First-principles data

amorphous InGaZnO4 of low density (5.24 g/cm³), Ga atom (bonded to 4 O; 3.77 Å from the defect) at interstitial H (charge -1; as H on metal; nearest metals Ga at 1.6 Å, Ga at 2.5 Å, In at 2.7 Å, Ga at 3.2 Å and Ga at 3.8 Å) by r²SCAN (remark: such values missed their lab check; a learned potential made the glass; usually not the lowest form at this charge) => quadrupole coupling C_Q of ⁷¹Ga 14.1 MHz, field-gradient asymmetry η 0.79